compound, space group, system, method, remark, result
titanium dioxide-II, Pbcn, "point defect Co_Ti, 12.5% Co", optPBE-vdW, -, net spin moment of the cell 0.998 μB; largest spin moment on one atom 0.612 μB
zinc-blende gallium phosphide, F-43m, "point defect Hf_Ga, 1 in 16", rMS-RPBEl, -, net spin moment of the cell 0.998 μB; largest spin moment on one atom 0.427 μB
tetragonal Cl4Cs2I2Te, I4/mmm, "point defect I_Te^{0}, 36-atom cell", mBEEF, -, net spin moment of the cell 1.001 μB; largest spin moment on one atom 0.251 μB
monoclinic CaCl6CsMn, C2, "point defect Cl_i^{0}, 27-atom cell", r2SCAN, -, net spin moment of the cell 11 μB; largest spin moment on one atom 3.745 μB
orthorhombic Cd3MgTe4, Pmm2, "point defect Ga_Cd (site 1 of 2), 1 in 12", DD-r2SCANH, doubtful, net spin moment of the cell 1 μB
trigonal B2F2O3Pb, P31m, "point defect V_F^{0}, 24-atom cell", rSCAN, -, net spin moment of the cell 1 μB; largest spin moment on one atom 0.085 μB
orthorhombic Ca2CoCuN2, Pmmm, "point defect Cu_Ca^{0}, 24-atom cell", r2SCAN+rVV10, "doubtful: the moment doesn't fit the electron count, so bands are partly filled on this k-mesh", net spin moment of the cell 0.605 μB; largest spin moment on one atom 1.661 μB
MgAl2O4 spinel, Fd-3m, "Ti substituting for Mg, 1 in 8", r2SCAN, -, net spin moment of the cell 2 μB; largest spin moment on one atom 1.425 μB
monoclinic Ge4O9Sn, C2, "point defect Cu_i^{0}, 28-atom cell", HLE17, -, net spin moment of the cell 1.003 μB; largest spin moment on one atom 0.151 μB
trigonal Ge7Si4Sn5, P3m1, "point defect Al_Sn (next to 3 Si and 1 Sn), 1 in 15", MS-B86bl, doubtful, net spin moment of the cell 0.333 μB; largest spin moment on one atom 0.034 μB
rhombohedral Nb3O6Zr, R-3, "point defect Ti_Nb, 1 in 12", r2SCAN, -, net spin moment of the cell 1 μB; largest spin moment on one atom 0.267 μB
geikielite (magnesium titanate), R-3, "point defect Au_Ti, 1 in 14", TM, -, net spin moment of the cell 1.003 μB; largest spin moment on one atom 0.388 μB
MgGeP2, I-42d, "Na substituting for Mg, 1 in 8", r2SCAN, -, net spin moment of the cell 0.998 μB; largest spin moment on one atom 0.107 μB
wurtzite-stannite Cu2ZnGeS4, Pmn21, "Pt substituting for Cu, 1 in 8", r2SCAN+rVV10, -, net spin moment of the cell 1 μB; largest spin moment on one atom 0.337 μB
monoclinic CsN9Sr, C2/c, "point defect S_N (site 2 of 5), 1 in 36", GAM, -, net spin moment of the cell 1 μB; largest spin moment on one atom 0.312 μB
orthorhombic Ta2O5 (tantalum pentoxide), Pmmn, "point defect Mn_Ta, 25% Mn", r2SCAN, -, net spin moment of the cell 2 μB; largest spin moment on one atom 1.758 μB